Computed values

Q: What does r2SCAN with half a core hole give for an O atom (neighbours Zn at 2.00 Å (which has 4 O), In at 2.05 Å (5 O), In at 2.14 Å (5 O), Zn at 2.18 Å (4 O)) in low-density non-crystalline InGaZnO$_4$ (mass density 5.24 g/cm³) (defect-free quenched configuration #8, spectral broadening 1 eV, measured ZnO peak used as the energy calibration standard) (remark: such values missed their lab check; a learned potential made the glass)?
A: The O K-edge XANES onset energy at σ = 0.25 Mb is 531.76 eV, the absorption-weighted mean photon energy ⟨E⟩ at the O K edge from 528 to 548 eV is 538.61 eV, the O K-edge XANES peak energy (peak 1 of 3) is 533.9 eV, the position of the 2nd of 3 oxygen K-edge absorption peaks is 538.1 eV and the hν at O K-edge XAS peak 3 of 3 is 542.9 eV.